Computed values

According to HSE06@PBE, NaLiAl2O4(010) surface in C2/m, No. 12 (film 4.3 angstroms in thickness) has an electron affinity χ of 2.20 eV.

According to PBEsol, TiN(001) surface (film 6.4 angstroms in thickness) has an average DOS within approximately ±0.2 eV of the Fermi level of 0.393 states/eV per atom.